Simulation summary

| Formula | Method | Remark | Result |
|---|---|---|---|
| gas-phase reaction IrCl(CO)2 + SiH4 → IrH(CO)2 + SiH3Cl | CCSD(T)//PBE0-D3(BJ) | not checked against measurements | molar enthalpy of reaction, Δ_rH_m, at 298 K 30.2 kJ mol⁻¹ |
| gas-phase dissociation FeCpCl(CO) → FeCp(CO) + Cl | PBE0-D3(BJ)//ωB97X-D3(BJ) | not checked against measurements; a ground state's spin is unsure | BDE(0 K) 3.26 eV |